First-principles data

LDA run on S1 Te1 Ti6 [Pm] finished: calculated band gap = 0.00 eV
r2SCAN+D4 run on dry ice (CO2) finished: average electron effective mass = 0.70 m_e
HSE06 run on MgCd3SeTe3 [P3m1] finished: cell volume per atom = 33.3 A^3/atom
r2SCAN run on In3 Mg2 Si4 Sr2 Zn1 [Cm] finished: DOS within ~0.4 eV of E_F = 0.231 states/eV per atom
r2SCAN+D3(BJ) run on C28H24N2O4S4 [P-1], under an applied pressure of 1 GPa finished: a = 4.603 angstrom, cell parameter along the b axis = 10.79 angstrom, lattice constant c = 12.41 angstrom, density ρ = 1.644 g/cc, nearest-neighbor distance averaged over all atoms = 1.201 angstrom, d_min(H–first shell) = 1.079 angstrom
PET-OMAD-S (machine-learned potential) run on Mg1 Pb2 S4 Sn1 [R-3m] finished: bulk elastic modulus = 59 GPa
PBEsol run on In1 Te1, 2D sheet finished: EA = 3.81 eV
r2SCAN run on Ag1 Au2 Pd2 Zn2 [C2/m], fixed Au2AgCu2Zn2 cell finished: DOS within ~0.2 eV of E_F = 0.308 states/eV per atom
r2SCAN run on Pt2IrNiSi4 [Pm] finished: density ρ = 11.09 g/cc, nearest-neighbor distance averaged over all atoms = 2.368 angstrom, a = 5.411 angstrom, cell parameter along the b axis = 3.510 angstrom, lattice constant c = 5.941 angstrom, angle β between the conventional lattice vectors a and c = 90.46 degrees
PBEsol+D3 run on rutile SnO2 [P42/mnm], +2.25% shear strain between [110] and [001] finished: strain energy E_s = 1.533 meV/atom, shear stress component = 1.782 GPa
PBEsol run on γ-MnS [P63mc], at 3 GPa (remark: not the ground state) finished: ΔV/V = -6.505 %
PBEsol run on Al4 Cu2 Rh1 [Cmmm], +2% biaxial strain parallel to (001) (remark: doubtful) finished: strain energy E_s = 9.006 meV/atom
PBEsol run on Al2 Mn1 O6 Ti1 [R3] (remark: not the ground state) finished: cell volume per atom = 9.4 A^3/atom
r2SCAN run on Ga1 N3 Sc2 [Amm2] finished: cell volume per atom = 12.7 A^3/atom
HSE12s run on Co4 Nb1 Ta1 [P-3m1], ordered P-3m1 structure with 38% unlike-atom pairs finished: DOS within ~0.4 eV of E_F = 0.426 states/eV per atom, spin polarisation near the Fermi level = 7.95 %, largest single-site spin moment (m_max) = 2.330 μB
r2SCAN+D3(BJ) run on As2 In3 Sb1 [P-3m1], uniaxial strain ∥ [0001]: +1.2% finished: DOS within ~0.2 eV of E_F = 0.443 states/eV per atom
PBEsol run on CsK2RhO2 [I4/mmm] finished: magnetization M = 0.33 Bohr magnetons per atom
PET-OMat-S (machine-learned potential) run on C3 Cr5 Ga2 [R-3m] finished: cell volume per atom = 10.7 A^3/atom
HSE06 run on Hg3 Se1 Te2 [Cm], Imm2 configuration finished: calculated band gap = 0.00 eV
mTASK run on Mn1 Se1 [P-3m1] finished: magnetization M = 0.00 Bohr magnetons per atom
SevenNet-l3i5 (machine-learned potential) run on Ag4 Eu1 Sn4 Sr1 [P4mm] finished: cell volume per atom = 25.8 A^3/atom
MS2 run on Sn1 Te3 [P4/nmm] finished: DOS within ~0.2 eV of E_F = 0.452 states/eV per atom
PET-OMat-S (machine-learned potential) run on Co3NiCu2 [P4mm] finished: bulk elastic modulus = 170 GPa
PBEsol run on Fe14AlSn [Cmmm] finished: density ρ = 8.317 g/cc, nearest-neighbor distance averaged over all atoms = 2.426 angstrom, a = 5.813 angstrom, cell parameter along the b axis = 7.990 angstrom, lattice constant c = 7.974 angstrom, Sn-site bond length averaged over the 8 nearest neighbours = 2.519 angstrom